Simulation summary

| crystal | symmetry | system | functional | remark | result |
|---|---|---|---|---|---|
| Fe1 Ni7 | P4/mmm | neutral nickel vacancy (site 2 of 3), 32-atom cell, Fe-rich | r²SCAN | - | formation energy E_f 1.6 eV |
| Al5Sb3Se3 | Pmm2 | Si substituting for Al (next to 3 Sb and 1 Se), 5% Si | GGA-PBEsol | - | calculated largest gap near E_F 0.691 eV; calculated energy gap between occupied and unoccupied states 0.000 eV |
| rhombohedral beta-CuCNS | - | manganese-on-copper substitution, 1 in 8 | r²SCAN | - | net spin magnetic moment per cell 4 μ_B; maximum local spin moment 3.698 μ_B |
| Cs2HfBrCl4I | I4mm | - | GGA-PBEsol | doubtful | conduction-band effective mass 1.56 m₀ |
| As4 In6 P1 Sb1 | P3m1 | neutral indium vacancy (site 2 of 6), 36-atom cell, from the pure elements | r²SCAN | - | formation energy E_f 4.3 eV |
| sinoite (Si2N2O) | - | - | r²SCAN+D3(BJ) | - | calculated largest gap near E_F 5.598 eV; calculated energy gap between occupied and unoccupied states 5.598 eV |
| Ag1 Ga1 La4 | P4/mcc | calcium-on-lanthanum substitution, 1 in 16 | r²SCAN+SOC | - | density of electronic states g(E) within roughly 0.4 eV on either side of the Fermi level 1.171 states/eV per atom |
| Au1 Ca5 Zn4 | P4/mmm | (110)-oriented surface, 7.6 Å film | HSE | - | density of electronic states g(E) within roughly 0.2 eV on either side of the Fermi level 0.605 states/eV per atom |
| C5 Hf2 Nb1 Ti2 | R-3m | silver-on-titanium substitution, 1 in 8 | r²SCAN | - | energy of substitution 7.7 eV |
| Pb8S3SeTe4 | R-3m | - | r²SCAN | - | unit-cell parameter a 8.882 Å; c 21.71 Å |
| As1 Cd4 I1 Se2 | I-42m | tellurium-on-selenium substitution, 1 in 8 | LDA | doubtful: it includes the strain energy of another functional's geometry | energy of substitution 0.5 eV |
| Al1 Ir1 Mg1 Zr1 | F-43m | gallium-on-aluminum substitution, 12.5% Ga | GLLB-SC | - | calculated largest gap near E_F 1.458 eV; calculated energy gap between occupied and unoccupied states 1.458 eV |
| monoclinic AlNbO4 | C2/m | ruthenium-on-niobium substitution, 1 in 6 | GGA-PBEsol | - | net spin magnetic moment per cell 3 μ_B; maximum local spin moment 1.420 μ_B |
| Cu2 Pd1 Pt8 | C2/m | - | r²SCAN+rVV10 | - | E_form -0.1 eV atom⁻¹ |
| ZnTa2O6 | C2 | - | HSE | - | E_onset (α = 10 μm⁻¹) 5.984 eV; R at 589 nm 12.79 %; real part of the complex refractive index at 589 nm 2.114; imaginary refractive index (589 nm) 0.000; real part of the complex refractive index at 193 nm 3.261; imaginary refractive index (193 nm) 0.613 |
| Fe5 Ni1 Pt2 | Pbam | neutral nickel vacancy, 32-atom cell, from the pure elements | BEEF-vdW | doubtful: it includes the strain energy of another functional's geometry | formation energy E_f 1.7 eV |
| Li2InAlSe4 | I-42m | neutral Al-on-Li antisite, 40-atom cell | DD-RSH-CAM | - | calculated largest gap near E_F 2.469 eV; calculated energy gap between occupied and unoccupied states 0.068 eV |
| Ga1 Si2 Y2 | P4/mbm | copper-on-gallium substitution, 1 in 6 | MS-PBEl | doubtful: it includes the strain energy of another functional's geometry | energy of substitution 0.2 eV |
| Ag1 Cs1 Np1 S3 | Cmcm | neutral silver vacancy, 36-atom cell | r²SCAN | - | density of electronic states g(E) within roughly 0.4 eV on either side of the Fermi level 0.355 states/eV per atom; spin polarization near the Fermi level 83.42 %; net spin magnetic moment per cell 17 μ_B; maximum local spin moment 2.970 μ_B |
| Mg1 O4 Si1 Zn1 | Pmc21 | neutral magnesium vacancy, 28-atom cell | EV93 | - | net spin magnetic moment per cell 1.916 μ_B; maximum local spin moment 0.209 μ_B |
| Hf1 Se4 Sr2 | P21/m | - | SOGGA11-X | - | calculated bandgap 4.7 eV |
| Al2 Cu2 Ni1 | Cm | (010)-oriented surface, 3.5 Å film | r²SCAN+rVV10 | - | calculated bandgap 0.0 eV |
| As3 Ga1 In6 P4 | Cm | germanium-on-arsenic substitution (next to 4 In), 1 in 9 | PET-OMAD-S (machine-learned potential) | - | energy of substitution 1.2 eV |
| Hf2Ta2C3N | Pmmm | neutral C interstitial, 32-atom cell, from the pure elements | HSE | doubtful: it includes the strain energy of another functional's geometry | formation energy E_f 3.9 eV |
| Ca2La2Ag8Si7Ge | Imma | far pair | optPBE-vdW | - | density of electronic states g(E) within roughly 0.4 eV on either side of the Fermi level 0.289 states/eV per atom |
| Cu4 Ni1 Pt5 | P4/mmm | (110)-oriented surface, 3.8 Å film | r²SCAN | - | density of electronic states g(E) within roughly 0.2 eV on either side of the Fermi level 0.957 states/eV per atom; spin polarization near the Fermi level -37.05 %; maximum local spin moment 1.229 μ_B |
| Cu2MnGeSe4 | I-42m | neutral O interstitial, 32-atom cell, from the pure elements | r²SCAN | - | formation energy E_f -0.1 eV |
| Mg3 Nb6 O11 | P-3m1 | molybdenum-on-magnesium substitution (4-fold site), 1 in 6 | GGA-PBEsol | doubtful: the moment doesn't fit the electron count, so bands are partly filled on this k-mesh | net spin magnetic moment per cell 2.48 μ_B; maximum local spin moment 1.135 μ_B |
| SnGeTe2 | C2 | Tl substituting for Sn (site 2 of 3), 1 in 9 | SG4 | doubtful: it includes the strain energy of another functional's geometry | energy of substitution -0.1 eV |
| In2 Sb1 Ti5 | I4/mmm | neutral antimony-on-indium antisite defect, 32-atom cell | r²SCAN | - | density of electronic states g(E) within roughly 0.4 eV on either side of the Fermi level 0.749 states/eV per atom |
| In2 Se1 Sn1 | I-42d | - | SCAN | doubtful: it includes the strain energy of another functional's geometry | E_form -0.3 eV atom⁻¹ |
| Ga1 In2 Se1 Te2 | I4mm | (100)-oriented surface, 4.2 Å film | HISS | - | calculated bandgap 0.0 eV |